First-principles data

diamond cubic Si (Fd-3m), Te on Si's site, charge +1, spin 1/2, about Td symmetry, nucleus: Si with 4 Si at 2.35 to 2.36 Å, 5.76 Å from the atom with the most spin, mean of 12 alike by HSE06 (remark: probably depends on the cell's size; sensitive to the k-mesh; the isotropic part lacks core polarization) -> ²⁹Si isotropic hf coupling (A_xx + A_yy + A_zz)/3 -16.4 MHz, anisotropic ²⁹Si hyperfine constant b (A∥ = a + 2b) -0.27 MHz